| formula | symmetry | method | compression modulus [GPa] | measured |
|---|---|---|---|---|
| rhombohedral ordered CdSe0.2S0.8 | R3m, #160 | r2SCAN | 58 | - |
| rhombohedral V1 Zn6 | R-3, #148 | r2SCAN+rVV10 | 99 | - |
| η2-CuAl | - | r2SCAN+rVV10 | 130 | - |
| cubic Al1 Fe2 Mo1 | Fm-3m, #225 | r2SCAN | 158 | - |
| orthorhombic Ac1 Al1 Pt2 | Pnma, #62 | r2SCAN | 109 | - |
| tetragonal Ge1 La4 Se3 | I4/mmm, #139 | PBEsol | 72 | - |
| orthorhombic Be1 Hf4 N2 | Cmcm, #63 | r2SCAN | 193 | - |
| gamma-CoV2O6 | P-1, #2 | r2SCAN+U | 100 | - |
| double perovskite Ca2FeWO6 | P21/c, #14 | r2SCAN+U | 151 | - |
| orthorhombic H2 Mg1 | Pbca, #61 | r2SCAN+rVV10 | 55 | bulk modulus = 49.8 GPa (AuSn2 type) |
| orthorhombic B6 Ta5 | Cmmm, #65 | r2SCAN | 306 | - |
| tetragonal Al1 Fe7 | I4/mmm, #139 | r2SCAN+rVV10 | 178 | - |
| tetragonal Cu8 Ga1 | I4/mmm, #139 | r2SCAN | 157 | - |
| orthorhombic As1 La2 Si1 | Cmcm, #63 | r2SCAN+rVV10 | 69 | - |
| orthorhombic Mg1 Nb8 O14 | Pbam, #55 | r2SCAN | 176 | - |
| triclinic ordered Hf0.25Zr0.75O2 | P-1, #2 | r2SCAN+rVV10 | 176 | - |
| AlSiTe | R-3m | r2SCAN | 24 | - |
| rhombohedral Cu15 Ni2 Sr2 | R-3m, #166 | r2SCAN | 107 | - |
| monoclinic Bi1 Er1 O6 Sr2 | P21/c, #14 | r2SCAN | 134 | - |
| tetragonal Al5 Co1 | I4/mcm, #140 | PBEsol | 108 | - |
| M-TbTaO4 | - | r2SCAN | 166 | - |
| Hf6ZrTi | P-6m2 | r2SCAN | 108 | - |
| monoclinic C1 N1 Ta4 | C2/m, #12 | r2SCAN | 281 | - |
| orthorhombic K2 S2 Zn1 | Ibam, #72 | r2SCAN | 29 | - |